Simulation summary

[r²SCAN, with a core hole] InBi2Se4 (R-3m, rhombohedral), element: Bi: mean Bi 4f7/2 binding energy with a core hole = 157.99 eV, range of the Bi 4f7/2 binding energies over the sites = 0.00 eV